Calculated properties

In2PSb in P-4m2 by LDA (remark: without LO-TO splitting) => highest-frequency Γ mode without LO–TO splitting 286 cm⁻¹
KCdSb in P4/nmm, tetragonal, +1% biaxial strain in the (001) plane by PET-OMat-S (machine-learned potential) (remark: without LO-TO splitting) => highest-frequency Γ mode without LO–TO splitting 132 cm⁻¹
delta-zirconium(II) hydride in Fm3̄m, cubic by PBEsol (remark: without LO-TO splitting) => highest-frequency Γ mode without LO–TO splitting 1228 cm⁻¹
B2 WMo in Pm-3m, +0.75% biaxial strain in the (001) plane by PBE (remark: without LO-TO splitting) => highest-frequency Γ mode without LO–TO splitting 179 cm⁻¹
hexagonal close-packed aluminium by PBE (remark: without LO-TO splitting) => highest-frequency Γ mode without LO–TO splitting 309 cm⁻¹
LiCuAl₂ in Fm3̄m, cubic by r²SCAN (remark: without LO-TO splitting) => highest-frequency Γ mode without LO–TO splitting 446 cm⁻¹
CaSnMoO₆ in P312, trigonal by PBEsol (remark: without LO-TO splitting) => highest-frequency Γ mode without LO–TO splitting 732 cm⁻¹
W₄Mo₃ in Fmmm, orthorhombic by PET-OMat-S (machine-learned potential) (remark: without LO-TO splitting) => highest-frequency Γ mode without LO–TO splitting 236 cm⁻¹
ScBi₂BO₆ in R3, rhombohedral by PET-OMat-S (machine-learned potential) (remark: without LO-TO splitting) => highest-frequency Γ mode without LO–TO splitting 1088 cm⁻¹
GaAlNP in P3m1 by PBEsol (remark: without LO-TO splitting) => highest-frequency Γ mode without LO–TO splitting 544 cm⁻¹
Ba₂Hf₂SiCl₅ in Immm, orthorhombic by PET-OMAD-S (machine-learned potential) (remark: without LO-TO splitting) => highest-frequency Γ mode without LO–TO splitting 433 cm⁻¹
BiSbSeTe₂ in Imm2, orthorhombic by PET-OMAD-S (machine-learned potential) (remark: without LO-TO splitting) => highest-frequency Γ mode without LO–TO splitting 150 cm⁻¹